Calculated properties

At the HSE06 level, ZrCu2As2 (space group P-3m1, trigonal) shows a density of states within about 0.4 eV of the Fermi level of 0.123 states/eV per atom. According to r²SCAN+D3(BJ), Sc8CN3S3 (space group R-3m, rhombohedral) has a density of states within about 0.4 eV of the Fermi level of 0.344 states/eV per atom. According to r2SCAN, Si substituting for Ge (SiGe) in Au7K4Ge2 (space group R-3m, rhombohedral) (1 out of 4) has a density of states within about 0.4 eV of the Fermi level of 0.231 states/eV per atom. At the PBEsol level, a neutral Mo-on-W antisite (site 2 of 3) in TaW5Mo6 (space group Immm) (24-atom cell) shows a density of states within about 0.4 eV of the Fermi level of 0.501 states/eV per atom. At the r2SCAN level, TiZr3Hf2N6 (space group C2/m, monoclinic) shows a density of states within about 0.4 eV of the Fermi level of 0.363 states/eV per atom. According to SCAN+rVV10, a neutral Hf vacancy (VHf) (next to 3 C and 3 N) in Nb4Hf2CN5 (space group P3m1, trigonal) (calculated in a cell of 48 atoms) has a density of states within about 0.4 eV of the Fermi level of 0.288 states/eV per atom. According to LDA, Sn substituting for Bi (SnBi) (site 1 of 3) in La6SbBi5 (space group C2/m, monoclinic) (1 out of 15) has a density of states within about 0.4 eV of the Fermi level of 0.301 states/eV per atom. At the r²SCAN+D3(BJ) level, tetragonal Nb4N3 shows a density of states within about 0.4 eV of the Fermi level of 0.371 states/eV per atom. At the HSEsol level, Rh substituting for Ir (RhIr) in IrNiCuS4 (space group Imma, orthorhombic) (1 out of 4) (remark: doubtful: the average over energy may be far from the value at the Fermi level itself, and can even change the other way) shows a density of states within about 0.4 eV of the Fermi level of 0.213 states/eV per atom. According to r2SCAN, neutral antisite Cr on the Sn sublattice (CrSn) in SnCrO4 (space group I-4m2, tetragonal) (calculated in a cell of 30 atoms) has a density of states within about 0.4 eV of the Fermi level of 0.209 states/eV per atom, a spin polarisation near the Fermi level of 100 %, a net spin moment of the cell of 12 μB and a largest spin moment on one atom of 1.993 μB. At the HSE06 level, a neutral Sb vacancy (site 1 of 5) in In6AsSb5 (space group P4mm) (24-atom cell) shows a density of states within about 0.4 eV of the Fermi level of 0.363 states/eV per atom. According to r2SCAN, Sb substituting for Mo (site 3 of 3) in W3Mo3Cr2N8 (space group P3m1) (11.1% Sb) (remark: doubtful: the cells may be in different spin or electronic states, so their differences needn't come from the stated change) has a density of states within about 0.4 eV of the Fermi level of 0.338 states/eV per atom, a spin polarisation near the Fermi level of -14.00 %, a net spin moment of the cell of 5.213 μB and a largest spin moment on one atom of 2.146 μB. At the LAK level, a neutral P vacancy in CaPt4P2 (space group P42/mnm) (28-atom cell) shows a density of states within about 0.4 eV of the Fermi level of 0.417 states/eV per atom. At the HSE06 level, neutral antisite Zn on the Se sublattice (ZnSe) in AlZnCu2Se4 (space group I-42m, tetragonal) (calculated in a cell of 32 atoms) shows a density of states within about 0.4 eV of the Fermi level of 0.315 states/eV per atom. At the HSE06 level, Ga substituting for Al (GaAl) (site 1 of 2) in Al2Cu2Pd2ZrHf (space group P-4m2, tetragonal) (1 out of 8) shows a density of states within about 0.4 eV of the Fermi level of 0.304 states/eV per atom. According to r²SCAN+SOC, As substituting for Si (AsSi) (site 2 of 3) in Ir3TiLa2Si4 (space group C222, orthorhombic) (1 out of 12) has a density of states within about 0.4 eV of the Fermi level of 0.576 states/eV per atom. At the HSE12 level, Sn substituting for Sb (SnSb) (10-fold site) in Ni5Sb2 (space group P-1, triclinic) (1 out of 8) shows a density of states within about 0.4 eV of the Fermi level of 0.379 states/eV per atom. According to r2SCAN, a neutral Al vacancy (VAl) in Al4Ni2PtCo (space group I4/mmm, tetragonal) (calculated in a cell of 32 atoms) has a density of states within about 0.4 eV of the Fermi level of 0.331 states/eV per atom, a spin polarisation near the Fermi level of 0.89 %, a net spin moment of the cell of 6.143 μB and a largest spin moment on one atom of 1.339 μB. According to PBEsol, a neutral Mo-on-Ta antisite in TaW5Mo2 (space group I4/mmm) (32-atom cell) has a density of states within about 0.4 eV of the Fermi level of 0.466 states/eV per atom. At the HSE06 level, Ga substituting for Cu (GaCu) in NiAs-type CuSn (space group P63/mmc, hexagonal) (1 out of 16) (remark: doubtful) shows a density of states within about 0.4 eV of the Fermi level of 0.283 states/eV per atom. At the r2SCAN level, Y substituting for In (YIn) in CsCl-type InPd (1 out of 16) shows a density of states within about 0.4 eV of the Fermi level of 0.329 states/eV per atom. According to r2SCAN, neutral antisite Pd on the Rh sublattice (PdRh) in ZnPdRh2Sc4 (space group R-3m, rhombohedral) (calculated in a cell of 32 atoms) has a density of states within about 0.4 eV of the Fermi level of 0.560 states/eV per atom. According to HSE06, Zr3Sc2C4 (space group C2/m, monoclinic) has a density of states within about 0.4 eV of the Fermi level of 0.282 states/eV per atom. At the HSE06 level, YC2 (space group C2/m, monoclinic) shows a density of states within about 0.4 eV of the Fermi level of 0.084 states/eV per atom. At the HSE06+D3(BJ) level, a neutral Sn vacancy in Sn2Se3 (space group R-3m) (35-atom cell) shows a density of states within about 0.4 eV of the Fermi level of 0.238 states/eV per atom. At the HSE06 level, a neutral Nb vacancy (VNb) (site 1 of 2) in TiNb2Ta4C7 (space group Cm, monoclinic) (calculated in a cell of 42 atoms) shows a density of states within about 0.4 eV of the Fermi level of 0.228 states/eV per atom. At the PBEsol level, Ag3Cu5 (space group P4mm) shows a density of states within about 0.4 eV of the Fermi level of 0.288 states/eV per atom. At the r2SCAN level, a neutral O vacancy (VO) (site 3 of 5) in Zr2O (space group P312, trigonal) (calculated in a cell of 36 atoms) shows a density of states within about 0.4 eV of the Fermi level of 0.447 states/eV per atom. According to r2SCAN, a neutral Zn vacancy (VZn) (site 3 of 3) in Zn3Sr4Si (space group Pmm2, orthorhombic) (calculated in a cell of 32 atoms) has a density of states within about 0.4 eV of the Fermi level of 0.701 states/eV per atom. According to r2SCAN, a neutral Au vacancy (VAu) (site 3 of 5) in AlAgAu14 (space group P4/mmm, tetragonal) (calculated in a cell of 32 atoms) has a density of states within about 0.4 eV of the Fermi level of 0.279 states/eV per atom. At the r²SCAN+D3(BJ)+SOC level, a neutral Si vacancy (VSi) (next to 4 Mo, 2 Si and 4 Ta) in Mo2WTa2Si3 (space group C2/c, monoclinic) (calculated in a cell of 32 atoms) shows a density of states within about 0.4 eV of the Fermi level of 0.511 states/eV per atom. According to HISS, Sb substituting for Te (SbTe) in ReMo2S5Te (space group Cm, monoclinic) (1 out of 4) has a density of states within about 0.4 eV of the Fermi level of 0.123 states/eV per atom.